Crystal	Case	Functional	Remark	Result
zincblende AlP	Mn atom occupying an Al lattice site, μ_i = μ_i(pure element) for every species	rev-vdW-DF2 with HSE06 band edges	not checked against measurements	formation energy with Fermi level in mid gap 1.94 eV; most stable charge with Fermi level in mid gap -1 e
dissociation of adsorbed CH3F into adsorbed CH3 and F on Co(0001)	-	harmonic transition-state theory on RPBE//rev-vdW-DF2	the barrier may be too low, as DFT didn't follow the whole path	log10 of the backward rate constant in s⁻¹ (300 °C, per site at unit coverages) -1.4; log10 of the reaction probability per collision from the gas (300 °C) -11.9
aqueous [Co(C6H12NO4)(H2O)2]⁺	octahedral, quartet, ligand bound by 2 alcohol OH, 1 amine N and 1 carboxyl O, protonated at coordinated alcohol O ×2; ligand, in any protonation state: bicinate	ωB97M-V/SMD//B3LYP-D4 with 12 explicit outer waters	-	total intrinsic atomic orbital charge on the outer waters 0.21 e
zincblende GaP	defect pair of a Ga vacancy and a Si atom occupying a Ga lattice site, lowest-energy configuration for each charge state	r²SCAN	the spin is unsure; not checked against measurements	lowest principal value of the elastic dipole (positive if it expands the crystal) (charge 0) -9.9 eV; middle principal value of the elastic dipole (positive if it expands the crystal) (charge 0) -9.6 eV; highest principal value of the elastic dipole (positive if it expands the crystal) (charge 0) -2.4 eV